DFT results

copper magnesium aluminum oxide CuMg14AlO16 (Pmmm, No. 47), (010) slab by r2SCAN meta-GGA (remark: may be polar) => specific surface energy 1.05 J/m²
V3Ni9Cu3Zn (P21/m), (001) surface, no spin by r2SCAN meta-GGA => specific surface energy 1.47 J/m²
ordered PtGe0.5Si0.5 (P21/m, No. 11), (011) slab by r2SCAN meta-GGA => specific surface energy 1.04 J/m²
CuMgZnTe3 (P-1), (010) surface by r²SCAN+rVV10 => specific surface energy 0.33 J/m²
NdNi2Ge2 (I4/mmm), (001) surface, no spin by r2SCAN meta-GGA => specific surface energy 1.43 J/m²
intermetallic Mg3Co2 (P4132, No. 213), (210) slab by r2SCAN meta-GGA => specific surface energy 1.09 J/m²
barium iridium oxide Ba4Ir9O27 (P-3m1, No. 164), (0001) slab by r2SCAN meta-GGA => specific surface energy 0.43 J/m²
titanium tin oxide Ti6Sn2O (P-3m1, No. 164), (10-11) slab by r2SCAN meta-GGA => specific surface energy 1.71 J/m²
spinel ZnGa2O4 (Fd-3m, No. 227), (311) slab by r2SCAN meta-GGA (remark: may be polar) => specific surface energy 1.56 J/m²
intermetallic Ta6Co8Be15 (Fm-3m, No. 225), (100) slab, non-spin-polarized by r2SCAN meta-GGA => specific surface energy 2.91 J/m²
Sc2CSe (P63/mmc, No. 194), (10-11) slab by r2SCAN meta-GGA => specific surface energy 1.33 J/m²
MgRhCuCdSb2 (Cc, No. 9), (111) slab by r²SCAN+rVV10 => specific surface energy 1.06 J/m²
lutetium oxide Lu16O23 (P1, No. 1), (3-11) slab by r2SCAN meta-GGA (remark: may be polar) => specific surface energy 1.12 J/m²
tin telluride SnTe2 (P-3m1, No. 164), (01-12) slab by r2SCAN meta-GGA => specific surface energy 0.17 J/m²
Ni5Mn2O8 (Immm), (011) surface by r2SCAN meta-GGA => specific surface energy 1.75 J/m²
Ag2S (Cmcm), (010) surface by r2SCAN meta-GGA => specific surface energy 0.27 J/m²
intermetallic Ni5PtZn2 (P-4m2, No. 115), (113) slab by r2SCAN meta-GGA => specific surface energy 1.93 J/m²
Mg8Zn8Sn8Ge8AsN31 (P1, No. 1), (201) slab by r2SCAN meta-GGA (remark: may be polar) => specific surface energy 1.61 J/m²
titanium carbide Ti7C6 (P-1, No. 2), (11-4) slab by r2SCAN meta-GGA => specific surface energy 1.97 J/m²
ordered TiGe0.125Si0.875 (P-1, No. 2), (-111) slab by r2SCAN meta-GGA => specific surface energy 1.54 J/m²
W3C2O2 (R-3m, No. 166), (11-20) slab by r2SCAN meta-GGA => specific surface energy 3.47 J/m²
LiRh4InGa4 (P4/m), (100) surface by r²SCAN+rVV10 => specific surface energy 1.54 J/m²
La2BC (C2/m, No. 12), (201) slab by r2SCAN meta-GGA => specific surface energy 0.68 J/m²
lithium manganese palladium sulfide LiMnPd14S16 (Cm, No. 8), (001) slab by r2SCAN meta-GGA => specific surface energy 0.83 J/m²
cobalt silicide CoSi4 (I4/mmm, No. 139), (112) slab, non-spin-polarized by r2SCAN meta-GGA => specific surface energy 1.28 J/m²
intermetallic Mo2NiPt (Pmma, No. 51), (112) slab, non-spin-polarized by r2SCAN meta-GGA => specific surface energy 2.66 J/m²
HgSi2O4 (Imma, No. 74), (301) slab by r2SCAN meta-GGA (remark: may be polar) => specific surface energy 1.22 J/m²
BeGe20Si10N40 (Pm), (001) surface by r2SCAN meta-GGA => specific surface energy 1.51 J/m²
RbBO2 (R-3c), (10-11) surface by r2SCAN meta-GGA => specific surface energy 0.29 J/m²
Al4Cr3Te10 (R3m), (0001) surface by r²SCAN+rVV10 => specific surface energy 0.12 J/m²
intermetallic Ru2PtAl4 (I4/mmm, No. 139), (110) slab by r2SCAN meta-GGA => specific surface energy 1.88 J/m²
zirconium nickel silicide ZrNiSi (Pnma, No. 62), (201) slab, non-spin-polarized by r2SCAN meta-GGA => specific surface energy 2.33 J/m²